Calculated properties

pristine Mo(110), reaction Mo(CO)6 → Mo(CO)5* + CO* at a full inhibitor layer of pivalic acid (bound by tBuCOOH → C5H9O* + O* + ½ H2; 2.6 per nm²), less one molecule per cell,, 1.54 nm² periodic slab, gas held at 10 Pa
functional: transition-state theory on optB88-vdW//r2SCAN+rVV10
remark: not checked against measurements; with estimated vibrations
log10 of the rate constant of the reverse reaction in s⁻¹ at 250 °C: 3.6
lg of the reactive collision probability at the surface at 250 °C: 0.0

pristine p(2×2)-reconstructed Si(100) with buckled dimers, Nb atom (in Cl2Nb; bonded to 2 Cl, and to 3 Si of the surface) of reacted NbCl5 (split into Cl2Nb (on Si) and 3 × Cl (on Si)), coverage = 0.85/nm2
functional: r2SCAN on r2SCAN+rVV10 geometries
remark: other products may be lower
net Bader charge of the niobium atom in the ground state: 1.44 e

the gas-phase dissociative electron attachment e⁻ + HfCl4(CO) → HfCl3(CO)⁻ + Cl
functional: B2GP-PLYP-D3(BJ)//ωB97X-D3(BJ)
remark: not checked against measurements
reaction threshold energy from thermochemistry at 0 K: 2.60 eV

Si-precovered Ru(0001) (15.7 Si per nm²) with adsorbed RuO$_{2}$, slab cell with a surface area of 1.02 nm²
functional: rev-vdW-DF2
remark: the layer is metastable
sum of net atomic Bader charges over the adsorbate: -2.97 e
Δφ on adsorption: -0.01 eV
highest-frequency harmonic mode of the adsorbate: 716 cm-1

Gd-doped m-Hf$_{0.5}$Zr$_{0.5}$O$_{2}$ (P21/c), 6.25 cat% Gd, with 1.56% compensating O vacancies, zero stress, one Hf$_{15}$Zr$_{15}$Gd$_{2}$O$_{63}$ special quasirandom structure (SQS)
functional: HSE06 on r2SCAN+rVV10 geometries
remark: not checked against measurements
relative energy with respect to the ferroelectric Pca2_1 phase: -56.0 meV per formula unit

single Pt atom on freestanding 1H-MoS$_{2}$ monolayer with one S vacancy in the top S layer, adsorption from the upper side, relaxed
functional: r2SCAN+rVV10
remark: this method missed its lab check
h above the central plane of the sheet: 1.81 Å

monoclinic hafnia in P2$_{1}$/c, monoclinic, Ru atom occupying a Hf lattice site, N↑ − N↓ equivalent to 1 μB at q = -3 and 0 μB at q = -4, higher-lying local minimum at q = -3
functional: HSE06
remark: one charge is never the lowest (negative U); a lower electronic state was found; such energies were too low in their lab check
vertical photoionisation energy for electron release from charge state -4: 2.63 eV

the gas-phase ion-pair formation e⁻ + Al(nPr)Cl → Al(nPr)⁺ + Cl⁻ + e⁻
functional: B2GP-PLYP-D3(BJ)//ωB97X-D3(BJ)
remark: not checked against measurements
reaction threshold energy from thermochemistry at 0 K: 7.45 eV